First-principles data

When gaseous MoHF3⁺ (doublet, cation of: trifluorohydridomolybdenum) is calculated with ωB97X-D3(BJ), the Mo-H distance is 1.646 Å, the shortest Mo-F distance (center to ligand) is 1.761 Å, the longest Mo-F distance (center to ligand) is 1.782 Å, the smallest F-Mo-F angle is 108 degrees, the largest F-Mo-F angle is 131 degrees and the smallest F-Mo-H angle is 99 degrees.

We ran ωB97X-D3(BJ) on the vapor-phase conversion of MoO₂I₂ and AlH₃ into MoH(O)₂I and AlH₂I by exchange of ligands and found that its Mo-H distance (new bond in the first product) is 1.70 Å, its Mo-H Mayer bond order (new bond in the first product) is 0.93, its Hirshfeld charge on the Mo in the first product is 0.79 e, its Al-I distance (new bond in the second product) is 2.45 Å, its Al-I Mayer bond order (new bond in the second product) is 1.20 and its Hirshfeld charge on the Al in the second product is 0.46 e.

When gaseous MoHF3⁻ (quartet, anion of: trifluorohydridomolybdenum) is calculated with ωB97X-D3(BJ), the Mo-H distance is 1.724 Å, the Mo-F distance (center to ligand) is 1.966 Å, the smallest F-Mo-F angle is 86 degrees, the largest F-Mo-F angle is 132 degrees, the smallest F-Mo-H angle is 90 degrees and the largest F-Mo-H angle is 109 degrees.

When the vapor-phase conversion of MoI₄ and AlH(CH₃)₂ into MoHI₃ and Al(CH₃)₂I by exchange of ligands is calculated with ωB97X-D3(BJ), the Mo-H distance (new bond in the first product) is 1.65 Å, the Mo-H Mayer bond order (new bond in the first product) is 0.97, the Hirshfeld charge on the Mo in the first product is 0.36 e, the Al-I distance (new bond in the second product) is 2.47 Å, the Al-I Mayer bond order (new bond in the second product) is 1.13 and the Hirshfeld charge on the Al in the second product is 0.53 e.

We ran ωB97X-D3(BJ) on the transition state of the gas-phase reaction MoH2Cp2 + SiH3OSiOSiH3 → MoH(SiH(OSiH3)2)Cp2 (singlet path; second reactant: a molecular model of a twofold Si, which is a silylene; surface modeled: silica) and found that its Mo-H distance (breaking bond) is 2.05 Å, its Mo-H Mayer bond order (breaking bond) is 0.27, its Mo-Si distance (forming bond) is 2.25 Å, its Mo-Si Mayer bond order (forming bond) is 1.24, its Si-H distance (forming bond) is 1.55 Å and its Si-H Mayer bond order (forming bond) is 0.68.

We ran ωB97X-D3(BJ) on the transition state of the gas-phase reaction MoH2Cp2 + cyclo[OSiH2OSiH2OSiH2] → MoH(OSiH2OSiH2OSiH3)Cp2 (singlet path; second reactant: a molecular model of a siloxane ring of three Si; surface modeled: silica) and found that its Mo-H distance (breaking bond) is 2.32 Å, its Mo-H Mayer bond order (breaking bond) is 0.24, its Si-O distance (breaking bond) is 1.75 Å, its Si-O Mayer bond order (breaking bond) is 0.74, its Mo-O distance (forming bond) is 2.55 Å and its Mo-O Mayer bond order (forming bond) is 0.17.

We ran ωB97X-D3(BJ) on the product complex of the gas-phase abstraction MoH2Cp2 + Cl → MoHCp2 + HCl (calculated as a doublet) and found that its Mo-H distance (bond that the reaction breaks) is 2.59 Å, its Mo-H Mayer bond order (bond that the reaction breaks) is 0.07, its Cl-H distance (bond that the reaction forms) is 1.32 Å and its Cl-H Mayer bond order (bond that the reaction forms) is 0.88.

When the product complex of the gas-phase abstraction MoH2Cp2 + O → MoHCp2 + OH (multiplicity = 3) is calculated with ωB97X-D3(BJ), the Mo-H distance (bond that the reaction breaks) is 2.53 Å, the Mo-H Mayer bond order (bond that the reaction breaks) is 0.05, the O-H distance (bond that the reaction forms) is 0.96 Å and the O-H Mayer bond order (bond that the reaction forms) is 0.95.

When the vapor-phase conversion of MoF₆ and SiH(CH₃)₃ into MoHF₅ and SiF(CH₃)₃ by exchange of ligands is calculated with ωB97X-D3(BJ), the Mo-H distance (new bond in the first product) is 1.65 Å, the Mo-H Mayer bond order (new bond in the first product) is 0.92, the Hirshfeld charge on the Mo in the first product is 1.06 e, the Si-F distance (new bond in the second product) is 1.62 Å, the Si-F Mayer bond order (new bond in the second product) is 1.07 and the Hirshfeld charge on the Si in the second product is 0.45 e.

When gaseous MoH2F⁻ (quintet, anion of: fluorodihydridomolybdenum) is calculated with ωB97X-D3(BJ), the Mo-H distance (center to ligand) is 1.778 Å, the Mo-F distance is 2.032 Å, the F-Mo-H angle is 137 degrees and the H-Mo-H angle is 87 degrees.

When the transition state of the gas-phase protolysis MoH2Cp2 + HCOOH → MoH(HCOO)Cp2 + H2 (along the singlet reaction coordinate) is calculated with ωB97X-D3(BJ), the Mo-H distance (breaking bond) is 2.34 Å, the Mo-H Mayer bond order (breaking bond) is 0.20, the H-O distance (breaking bond) is 1.87 Å, the H-O Mayer bond order (breaking bond) is 0.00, the Mo-O distance (forming bond) is 2.79 Å and the Mo-O Mayer bond order (forming bond) is 0.22.

When the gas-phase ligand exchange Mo((CH3)3CN)2(N(CH3)2)2 + Si2H6 → MoH((CH3)3CN)2(N(CH3)2) + CH3N(CH3)SiH2SiH3 is calculated with ωB97X-D3(BJ), the Mo-H distance (new bond in the first product) is 1.72 Å, the Mo-H Mayer bond order (new bond in the first product) is 0.90, the Hirshfeld charge on the Mo in the first product is 0.65 e, the Si-N distance (new bond in the second product) is 1.72 Å, the Si-N Mayer bond order (new bond in the second product) is 1.12 and the Hirshfeld charge on the Si at the reaction site in the second product is 0.26 e.

When gaseous MoH(CO)2 (name: dicarbonylhydridomolybdenum) is calculated with ωB97X-D3(BJ), the Mo-H distance is 1.685 Å, the Mo-C distance (center to ligand) is 1.908 Å, the C-Mo-C angle is 77 degrees and the C-Mo-H angle is 91 degrees.

When the vapor-phase conversion of MoO₂Cl₂ and BH₃ into MoH(O)₂Cl and BH₂Cl by exchange of ligands is calculated with ωB97X-D3(BJ), the Mo-H distance (new bond in the first product) is 1.70 Å, the Mo-H Mayer bond order (new bond in the first product) is 0.93 and the Hirshfeld charge on the Mo in the first product is 0.86 e.

When the gas-phase ligand exchange Mo(CH2CHCH2)Cp(CO)2 + BH3 → MoHCp(CO)2 + BH2CH2CHCH2 is calculated with ωB97X-D3(BJ), the Mo-H distance (new bond in the first product) is 1.67 Å, the Mo-H Mayer bond order (new bond in the first product) is 0.80, the Hirshfeld charge on the Mo in the first product is 0.36 e, the B-C distance (new bond in the second product) is 1.57 Å, the B-C Mayer bond order (new bond in the second product) is 1.07 and the Hirshfeld charge on the B in the second product is 0.10 e.

We ran ωB97X-D3(BJ) on gaseous MoHF2 (name: difluorohydridomolybdenum) and found that its Mo-H distance is 1.715 Å, its Mo-F distance (center to ligand) is 1.856 Å, its F-Mo-F angle is 127 degrees and its F-Mo-H angle is 117 degrees.